DFT (PBEsol) gives tetragonal tantalum niobium nitride (TaNb2N3) (P4/mmm) (remark: doubtful: the cell and its end members may not have kept one structure) an E_mix (ref. NbN and TaN, both Pm-3m) of -2.440 meV atom⁻¹.